Computed values

MgHfSb2 (R-3m, No. 166) by PET-OMAD-S (machine-learned potential) -> bulk modulus K 63 GPa